First-principles data

1. amorphous InGaZnO_x (In/Ga/Zn molar ratio 1/3/2), Zn atom (bonded to 4 O; 3.40 Å from the defect) at an O vacancy (charge +2; the missing O was bonded to 3 Ga; nearest metals Ga at 1.9 Å, Ga at 1.9 Å, Ga at 2.4 Å, Zn at 2.7 Å and Zn at 3.1 Å): r²SCAN (remark: not checked against measurements; a learned potential made the glass; without the cell's charged background, about 0.2 eV higher per unit of positive charge; with the core hole its sign may differ) initial-state Zn 1s core-level binding energy shift relative to the Zn average in the defect-free film -0.24 eV, initial-state zinc 1s core-electron binding energy minus that of the same atom without the defect 0.12 eV
2. clean Mo(110) surface, reaction Mo(cht)(CO)3 → Mo(cht)(CO)2* + CO* (Mo(cht)(CO)3 = tricarbonyl(cycloheptatriene)molybdenum) at a full inhibitor layer of pyridine (bound by pyridine → C5H4N* + ½ H2; 4.6 per nm²), less one molecule per cell,, 1.54 nm² supercell, gas pressure 10 Pa: transition-state theory on optB88-vdW//r2SCAN+rVV10 (remark: not checked against measurements; a spectator ligand has slipped on or left its metal; from a constrained structure, not a true saddle; the inhibitors move aside, over an unknown barrier; the top may be a constrained point on the way into the layer; with estimated vibrations) log10 of the rate constant of the reverse reaction in s⁻¹ at 250 °C -8.4
3. a single Rh adatom on Ru(10-10): transition-state theory on PBEsol (remark: the same calculation in r2SCAN+rVV10 missed its lab check on barriers) hopping rate per path in the easiest direction at 25 °C 41000 s⁻¹, hopping rate per path in the easiest direction at 100 °C 1.8e+06 s⁻¹, hopping rate per path in the easiest direction at 250 °C 1.4e+08 s⁻¹, hopping rate per path in the easiest direction at 400 °C 1.6e+09 s⁻¹
4. Au (Fm-3m, #225), diffusion of gold-site palladium via gold vacancies, path: the lowest for long-range travel: GGA-PBEsol (remark: a rival form or path lies close; this method missed its lab check) lowest eigenvalue of the saddle-point elastic dipole tensor relative to the orientation-averaged ground state (positive for lattice expansion) 1.3 eV, intermediate principal component of the activation elastic dipole, saddle point minus orientation-averaged ground state (positive if it expands the crystal) 1.3 eV, max. principal value of the migration dipole tensor, transition state minus orientational average of the ground state (> 0 for expansion) 7.3 eV
5. α-cristobalite SiO2(101) slab with single (Q3) silanols at a coverage of 4.9 nm⁻², F atom (in F4P; bonded to P; F-P 1.55 Å; one of 2 alike) of reacted PF5 (split into F4HOP (with OH from the slab, with no bond to the surface) and F (on Si)), adsorption density 0.61 nm⁻²: PBEsol ΔSCF on r2SCAN+rVV10 geometries (remark: not checked against measurements; other products may be lower) F 1s XPS chemical shift from gas-phase PF5 (reference averaged over its chemically distinct F atoms bonded to P) -1.19 eV
6. low-density non-crystalline InGaZnO4 (mass density 5.53 g/cm³), O atom (bonded to 2 In and 1 Ga; 3.03 Å from the defect) at an O vacancy holding two H (charge +2; as one H on metal and a hydroxyl; the missing O was bonded to 2 In, 1 Ga and 1 Zn; nearest metals Ga at 1.7 Å, Zn at 2.0 Å, In at 2.6 Å, In at 2.9 Å and Ga at 3.1 Å): HSE06 on r2SCAN geometries (remark: such values missed their lab check; a learned potential made the glass) electric quadrupole coupling constant C_Q of the O-17 nucleus 3.49 MHz
7. reaction Ir(PF3)2(g) → Ir(PF3)(g) + PF3(g): ωB97M-V//ωB97X-D3(BJ) (remark: not checked against measurements) bond dissociation energy (BDE) at 0 K 1.35 eV
8. amorphous form of AlF3, ligand transfer F* + SiCl2(CH3)2 → Cl* + SiFCl(CH3)2, which hands Cl to a top Al atom (originally bonded to 5 F), 1.39 nm² supercell: ωB97M-V//r2SCAN+rVV10 (remark: r2SCAN+rVV10 missed its lab check on barriers; a higher saddle may lie on the way; one site of one small amorphous model; the barrier may be largely the molecule's release from another site) reaction barrier with respect to the adsorbed reactant 1.34 eV, transition-state energy relative to the separated reactants 0.24 eV, reverse reaction barrier with the products still adsorbed 0.84 eV